Calculated properties

According to r²SCAN+rVV10, wurtzite Al0.75Sc0.25N carrying Ca on the cation sublattice at 4.17% site occupancy and O on the anion sublattice at 4.17% site occupancy (no applied stress, one SQS realization with cell contents Al34Sc12Ca2N46O2, uniformly poled (one domain)) (remark: this method missed its lab check) has a piezo coefficient d33 of 15.8 pm/V, a piezo coefficient d31 of -5.9 pm/V, a piezo coefficient d15 of -3.0 pm/V and a thin-film piezoelectric coefficient d33,f along c, substrate-clamped of 9.47 pm/V.
At the transition-state theory on r²SCAN+rVV10 level, tetrakis(ethylmethylamido)hafnium adsorbed on a full inhibitor layer of acetylacetone (enol) (bound by Hacac → C5H7O2* + ½ H2; 2.5 per nm²), less one molecule per cell, on bare Ru(0001) (1.57 nm² cell, gas at 10 Pa) (remark: not checked against measurements; with estimated vibrations) shows a log10 of the equilibrium fractional coverage by the intact molecule at 250 °C, ignoring reactions of -4.1.
According to RPBE on rescaled r²SCAN geometries, a free-standing 1.16 nm thick (100) film of Ir in Fm-3m (6 atomic layers, with 6.7 Cl atoms/nm² adsorbed in an ordered layer on the top face) has a density of states at the Fermi energy per conductor atom of 0.952 states/(eV atom).
At the r²SCAN+rVV10 level, m-phase Hf0.5Zr0.5O2 (P21/c) with a titanium content of 3.12% of all cations (cell and ions relaxed to zero stress, single Zr16Hf15TiO64 SQS cell) shows a calculated density of 7.838 g/cm³ and an effective polar-mode frequency of 345 cm⁻¹.
According to r²SCAN-D4//ωB97X-D3(BJ), the gas-phase dissociative ionization e⁻ + GaMe(OtBu) → Ga(OtBu) + CH3⁺ + 2 e⁻ (remark: not checked against measurements) has a thermochemical threshold Eth(0 K) of 11.07 eV.
At the r²SCAN+rVV10 level, XeF2 adsorbed on hydroxylated monoclinic HfO2(-111), with 2.3 terminal OH, 2.3 bridging OH and 2.3 H2O per nm² (coverage 0.76 per nm², reacted: split into Xe (unbound) and 2 × F (on Hf), 2 Xe-F bonds opened) (remark: not checked against measurements; other products may be lower) shows a reactive adsorption energy E_ads vs. gas-phase adsorbate (more negative = stronger binding) of -2.86 eV.
According to r²SCAN+rVV10//rev-vdW-DF2, adsorbed CHCHCC on Mo(111) (remark: the same calculation in rev-vdW-DF2 missed its lab check) has an E_f (vs. CH4(g), H2(g)) of 3.61 eV.
According to a collision-limit estimate on ωB97M-V//PBE0-D3(BJ), the gas-phase reaction BiMe2(NH2) → BiMe2 + NH2 (remark: not checked against measurements) has a log10 of the upper limit to the high-pressure-limit rate constant (s⁻¹) at 200 °C of -8.0, a log10 of the upper limit to the high-pressure-limit rate constant (s⁻¹) at 300 °C of -3.6 and a log10 of the upper limit to the high-pressure-limit rate constant (s⁻¹) at 400 °C of -0.5.